Simulation summary

Within MACE-MPA-0 (machine-learned potential), AlGaCO (No. 160) (1 + 1 superlattice) is found to have a ΔE_f of -1.0 eV/atom. BaAsP (P6/mmm) (1 + 1 superlattice) was studied in PBE+SOC, where its theoretical electronic band gap equals 0.0 eV.